DFT results

When the band of the antisymmetric Al-Cl stretch of Cl bonded to Al (mixed with the Al-O stretch of OH bonded to Al and Si; one mode per cell) at the reacting site after the step O-SiMe3* + AlCl3 → O-AlCl2* + SiMe3Cl (earlier: SiMe3(NMe2) binds at O-H and loses NMe2 as HNMe2) on OH-terminated α-cristobalite SiO2(101) with 4.9 single Si-OH groups per nm² (cell covering 1.6 square nanometres) is calculated with rev-vdW-DF2 (remark: the product may have lower forms), the average interatomic distance in the bonds that stretch is 2.137 angstrom.